DFT results

Q: What does PBEsol on rescaled r2SCAN geometries give for a freestanding nanowire (growth direction [111], diameter 0.57 nm) of ruthenium aluminide (RuAl) (No. 221) (10 atoms per unit cell, composition Al₅Ru₅)?
A: The maximum magnetic moment per atomic site is 0.64 Bohr magnetons, the min. on-site moment μ_min (negative if antiparallel to μ_max) is -0.01 Bohr magnetons and the Σμ_i over all atoms in the 10-atom cell is 1.47 Bohr magnetons.

Q: What does rev-vdW-DF2 give for cyclo[CH2CH2CH2CH2CH2] adsorbed on Si-terminated IrSi(011) (axes b < a < c) (remark: this method missed its lab check on binding energies)?
A: The ΔG_ads (harmonic approximation, 200 °C, 10 Pa) is 0.66 eV, the ΔG_ads (harmonic approximation, 300 °C, 10 Pa) is 0.90 eV and the ΔG_ads (harmonic approximation, 400 °C, 10 Pa) is 1.13 eV.

Q: What does optB88-vdW//rev-vdW-DF2 give for Ir(C2H4)2 adsorbed on Ir(211) (remark: the same calculation in rev-vdW-DF2 missed its lab check)?
A: The formation energy relative to Ir(s), CH₄(g) and H₂(g) is 1.94 eV.

Task: estimate the r2SCAN result for an In atom (bonded to 4 O; to 5 O without the defect; 2.45 Å from the defect) at an O vacancy (charge +2; the missing O was bonded to 4 In; nearest metals In at 2.2 Å, In at 2.5 Å, In at 2.6 Å, In at 2.6 Å and Zn at 2.9 Å) in amorphous In-Zn mixed oxide with a molar In-to-Zn ratio of 1:3 (remark: such values missed their lab check, which had only other elements; a learned potential made the glass).
Answer: ¹¹⁵In quadrupole coupling C_Q (eQV_zz/h) 120 MHz and EFG tensor asymmetry 0.74

Q: What does r2SCAN+rVV10 give for AlHMe2 adsorbed on bare Mo(110) (coverage 0.89 × 10¹⁴ cm⁻², molecular state) (remark: partly dissociated, with a bond stretched by over 18%; at best metastable, as a reacted form is lower in r2SCAN+rVV10)?
A: The deformation energy of the substrate is 0.18 eV, the adsorbate strain energy (distortion/interaction analysis) is 3.34 eV, the interaction energy of the strained adsorbate and surface in the distortion/interaction analysis is -6.42 eV and the Ec^nl contribution to E_ads is -0.42 eV.

Task: estimate the RPBE//r2SCAN+rVV10 result for the etch reaction HfF4(s) + 2 Hhfac(g) → HfF2(hfac)2(g) + 2 HF(g) of bulk HfF4 (C2/c) (remark: only r2SCAN+rVV10 has a lab check's verdict).
Answer: energy of the overall reaction per atom removed 0.81 eV

Q: What does HSE06 on r2SCAN geometries give for a Zn atom (bonded to 4 O; 2.96 Å from the defect) at an O vacancy holding one H (charge +1; as H on metal; the missing O was bonded to 1 In and 2 Ga; nearest metals Ga at 1.7 Å, In at 2.2 Å, Ga at 2.5 Å, Zn at 3.0 Å and Ga at 3.5 Å) in underdense amorphous InGaZnO₄ of density 5.53 g/cm³ (remark: such values missed their lab check; a learned potential made the glass)?
A: The nuclear quadrupole coupling constant C_Q of ⁶⁷Zn is -15.2 MHz.

Q: What does r2SCAN-D4//ωB97X-D3(BJ) give for gaseous Ru(allyl)2(cod) (name: bis(allyl)(1,5-cyclooctadiene)ruthenium) (remark: not checked against measurements)?
A: The vertical IP is 7.39 eV and the adiabatic ionisation energy is 6.80 eV.

Task: estimate the PBE0-D3(BJ)//ωB97X-D3(BJ) result for the gas-phase ion-pair formation e⁻ + Rh(acac)(C4H6) → Rh(acac)⁻ + 1,3-C4H6⁺ + e⁻ (acac: acetylacetonato, ligand: butadiene) (remark: not checked against measurements; a ground state's spin is unsure).
Answer: reaction threshold energy from thermochemistry at 0 K 11.16 eV

Task: estimate the r2SCAN with semicore states result for an O atom (bonded to 1 In, 2 Ga and 1 Zn at 1.87 to 2.63 Å) in amorphous phase of In-Ga-Zn-O with 3:1:2 cation stoichiometry (no defects, quench #4) (remark: such values missed their lab check; a learned potential made the glass).
Answer: electric quadrupole coupling constant C_Q of the O-17 nucleus 4.28 MHz

Task: estimate the r2SCAN + Boltzmann transport with a constant relaxation time result for the Lu-Au compound LuAu₂ (No. 139) (r²SCAN geometry) (remark: this method missed its lab check on Hall coefficients for a constant mean free path).
Answer: ordinary Hall effect (OHE) coefficient in a weak a-axis magnetic field at 295 K (negative for electrons) -3.67 ×10⁻¹⁰ m³/C, ordinary Hall resistivity per unit field ρH/B at 295 K for weak B along c (negative for electron-like conduction) 1.02 ×10⁻¹⁰ m³/C and direction-averaged ordinary low-field Hall coefficient RH at 295 K (negative for electrons) -2.10 ×10⁻¹⁰ m³/C

Q: What does LAK ΔSCF on r2SCAN geometries give for an O atom (neighbours Ga at 1.88 Å (which has 4 O), Zn at 1.96 Å (4 O), In at 2.09 Å (4 O)) in amorphous phase of In-Ga-Zn-O with 2:1:1 cation stoichiometry (no defects, quench #5) (remark: not checked against measurements; a learned potential made the glass)?
A: The O 1s core-level binding energy shift relative to the O average in the defect-free film is 0.34 eV.

Task: estimate the PBEsol ΔSCF on r2SCAN+rVV10 geometries result for an O atom (in CO; bonded to C) of reacted Mo(CO)6 (split into C5MoO5 (on Co) and CO (on Co)) on bare Co(0001) slab (coverage 1.19 × 10¹⁴ cm⁻²) (remark: its lab check passed, but had no case like this; other products may be lower).
Answer: O 1s core-level binding energy relative to EF (calibrated against one experimental peak) 530.78 eV

Task: estimate the TASK result for the Y-Pd compound YPd (No. 63) (remark: not checked against measurements).
Answer: ρλ along the a axis at constant λ 11.9 ×10⁻¹⁶ Ω m², ρλ along the b axis at constant λ 22.7 ×10⁻¹⁶ Ω m², ρ₀λ product along c (constant mean free path approximation) 8.69 ×10⁻¹⁶ Ω m² and product of bulk resistivity and electron mean free path, averaged over current directions, with constant mean free path 12.3 ×10⁻¹⁶ Ω m²

Q: What does r2SCAN+rVV10 give for the etch step (*O)3SiF + HBr(g) → (*O)2SiBrF + *OH (HBr breaking the Si-O back bond) on amorphous SiO2 with 4.1 OH per nm² (at the Si that starts bonded to F at 1.56, O at 1.61, O at 1.62 and O at 1.63 Å, whose 1.63 Å bond breaks, 1.45 nm² cell) (remark: one patch of a glass that a learned potential made; one site of one small amorphous model; the surface is metastable, as it has a lower form)?
A: The computed pre-reaction bandgap of the thin slab with surface states is 6.18 eV, the computed HOMO–LUMO gap of the thin slab at the transition state, including surface states is 5.50 eV and the computed bandgap of the thin slab with surface states in the adsorbed-product configuration is 6.37 eV.

Task: estimate the r2SCAN+rVV10 result for the reaction [C5H7O2]* + Ta(NMe2)5 → NMe2* + [C5H7O2]Ta(NMe2)4* (Ta(NMe2)5 = pentakis(dimethylamido)tantalum) at a full inhibitor layer of acetylacetone (enol) (bound by Hacac → C5H7O2* + ½ H2; 2.7 per nm²), less one molecule per cell, on Cu(111) (clean surface) (1.48 nm² supercell) (remark: not checked against measurements; a product has no bond to the surface, and might desorb).
Answer: energy change of reaction from isolated reactants to adsorbed products -1.83 eV

Task: estimate the HSE06 result for (La, Ta) co-doped monoclinic ZrO₂ (P21/c) with 12.5% La and 12.5% Ta on the cation sites (zero pressure, one Zr₂₄La₄Ta₄O₆₄ SQS) (remark: not checked against measurements).
Answer: computed band gap Eg (counting any defect levels) 5.00 eV

Task: estimate the B2GP-PLYP-D3(BJ)//ωB97X-D3(BJ) result for gaseous InH(OiPr) (name: hydrido(isopropoxo)indium) (remark: not checked against measurements).
Answer: vertical IP 7.62 eV, adiabatic ionisation energy 6.69 eV, EA (vertical) 1.28 eV, adiabatic electron affinity 1.84 eV and negative-ion vertical detachment energy 2.19 eV

Task: estimate the PBEsol ΔSCF on r2SCAN geometries result for a Moᵢ center in 4H-silicon carbide (4H polytype, charge 0, atom: Si with 4 C at 1.79 to 1.88 Å, 4.0 Å from the defect) (remark: such values missed their lab check; the frozen core may make Si's shifts 10 to 20% too large).
Answer: Si 2p binding energy shift with respect to the corresponding site in the pristine bulk -0.21 eV and Si 2p XPS chemical shift vs. the mean of all silicon sites in the defect-free crystal -0.23 eV

Q: What does r2SCAN+rVV10 give for antipolar orthorhombic Pbca Hf₀.₅Zr₀.₅O₂ with cation fractions of 3.12% lutetium and 3.12% tantalum (zero pressure, one Hf₁₅Zr₁₅LuTaO₆₄ SQS) (remark: not checked against measurements)?
A: The pseudocubic short-axis length is 5.013 Å, the bpc (apc ≤ bpc ≤ cpc) is 5.067 Å and the longest cell edge in the pseudocubic setting is 5.239 Å.

Q: What does r2SCAN+rVV10 give for the reaction [C5H7O2]* + Zr(NMe2)4 → NMe2* + [C5H7O2]Zr(NMe2)3* (Zr(NMe2)4 = tetrakis(dimethylamido)zirconium) at a full inhibitor layer of acetylacetone (enol) (bound by Hacac → C5H7O2* + ½ H2; 2.7 per nm²) on bare W(110) (1.48 nm² cell)?
A: The Bader partial charge on the reacting W atom in the transition-state structure is 0.34 e, the Bader partial charge on the reacting O atom in the transition-state structure is -1.28 e, the Bader partial charge on the reacting Zr atom in the transition-state structure is 2.39 e and the Bader partial charge on the reacting N atom in the transition-state structure is -1.16 e.

Task: estimate the LDA on r2SCAN+rVV10 geometries result for a free-standing (100) film of 8 cation layers cut from tetragonal (P42/nmc) ZrO2 (indexed on a 3.6 × 3.6 × 5.2 Å cell, with 1 HF taken up on each face per 37 Å² cell) (remark: not checked against measurements; rough, as the bare film leaves this phase).
Answer: average adsorption energy E_ads per HF molecule, referenced to the clean slab (negative if favourable) -2.155 eV

Task: estimate the rev-vdW-DF2//r2SCAN+rVV10 result for the reaction Zn* + 2 Cl* + 2 C2H6(g) → Zn vacancy + Zn(C2H5)2(g) + 2 HCl(g) at a top Zn atom (originally bonded to 4 Cl) on delta-ZnCl₂ (100) (1.82 nm² surface cell) (remark: r2SCAN+rVV10 missed its lab check on which materials etch).
Answer: energy of the overall reaction per atom removed 5.33 eV

Task: estimate the r2SCAN result for a Zn atom (bonded to 3 O; to 4 O without the defect; 3.63 Å from the defect) at an O vacancy holding one H (charge -1; as H on metal; the missing O was bonded to 2 In and 1 Zn; nearest metals In at 1.9 Å, Zn at 2.1 Å, In at 2.2 Å, In at 3.2 Å and Zn at 3.6 Å) in amorphous In-Zn mixed oxide with a molar In-to-Zn ratio of 1:1 (remark: such values missed their lab check; a learned potential made the glass; the structure isn't a minimum in HSE06; it may ionize in a larger cell; metals trap two of the electrons, and in HSE06 such forms are almost never as stable as charge +1).
Answer: nuclear quadrupole coupling constant C_Q of ⁶⁷Zn -24.0 MHz and EFG tensor asymmetry 0.88

Task: estimate the ωB97M-V//r2SCAN+rVV10 result for XeF2 adsorbed on Si0.5Ge0.5(100)-(2×1), with one Cl on each dimer atom (coverage 0.82 per nm², intact) (remark: not checked against measurements; one random arrangement of the alloy; at best metastable, as a reacted form is lower in r2SCAN+rVV10).
Answer: binding energy to the surface (negative if bound) -0.52 eV

Task: estimate the r2SCAN result for Mg on Hf's site in monoclinic HfO2 (P21/c) (net spin 1 μB at charge -1 and 0 μB at charge -2) (remark: one charge is never the lowest (negative U)).
Answer: ΔQ (-1/-2) 2.43 amu^½ Å and maximum atomic displacement between charge states -1 and -2 0.13 Å

Q: What does HISS give for one N atom replacing one O atom in amorphous Ga-Zn oxide (Ga:Zn atomic ratio 1:5) (averaged across sites, EF at the CBM, relative to half the N₂ and half the O₂ energies) (remark: a learned potential made the glass; not checked against measurements, and a related check on crystals missed; a single hole may be bound too weakly)?
A: The defect formation energy, q = 0 is 4.68 eV.

Task: estimate the r2SCAN result for polar orthorhombic (Pca21) ZrO2 with La on 12.5% of the cation sites and compensating vacancies on 3.12% of the O sites, with the dopants clustered on neighbouring sites (stress-free, Zr28La4O62 cell, single domain, axis 1 the long one and 3 along the polarization as counted from fluorite) (remark: not checked against measurements; the polar phase is strongly distorted).
Answer: elastic tensor component C11 266 GPa, elastic tensor component C22 349 GPa, elastic tensor component C33 352 GPa, elastic tensor component C23 138 GPa, elastic tensor component C13 87 GPa and elastic tensor component C12 130 GPa

Q: What does PBEsol on rescaled r2SCAN geometries give for an excess oxygen atom in a-Ti₃₇Al₂₇C₃₆ (in one cell, at the highest saddle of the easiest endless path, with nearby atoms Al 1.77, Al 1.78, Ti 2.12 Å away, without zero-point energy) (remark: not checked against measurements; for H in metallic glasses such barriers are mostly above the measured ones; a learned potential made the glass)?
A: The activation energy for permeation per atom relative to triplet O₂ gas is -2.87 eV and the energy barrier to diffusion E_diff is 1.26 eV.

Q: What does RPBE//rev-vdW-DF2 give for CCCC(a) → 2 C2(a) over the Ni/Si-terminated NiSi(111) facet (remark: the saddle has no imaginary mode on a rigid slab)?
A: The activation energy (Ea) relative to the adsorbed reactant state is 1.56 eV.

Q: What does r2SCAN give for a near-interface O vacancy with added NH, for a-Al₂O₃ on a-InGaZnO₄ (0.4 Å from interface 2 on the amorphous Al₂O₃ side) (remark: one site in one model; includes a wider rearrangement of the stack; an unsure charge correction; a lower structure may be missing; not checked against measurements)?
A: The binding energy relative to an isolated NH radical (positive if bound) with the Fermi level at midgap of amorphous InGaZnO₄ is 2.25 eV and the energy gained on binding a free NH radical with the Fermi level at the bottom of the amorphous InGaZnO₄ conduction band is 3.76 eV.

Q: What does r2SCAN + T-matrix and Boltzmann transport give for a Be_B center in c-boron nitride (charge state -1, free-carrier scattering neglected, defect concentration 1 × 10²⁰ cm⁻³) (remark: this method missed its lab check on dopants that give free carriers)?
A: The lattice thermal conductivity κL at 300 K in the mass-only approximation for defect scattering is 809 W/m-K.